Calculations on B1 lead selenide with LDA (remark: doubtful: it includes the strain energy of another functional's geometry) yield a formation energy of -0.5 eV per atom. Experiment gives it a formation enthalpy of -99.6 kJ/mol. Calculations on Ni2MgGe (Fm-3m) with r2SCAN yield a computed band gap of 0.0 eV.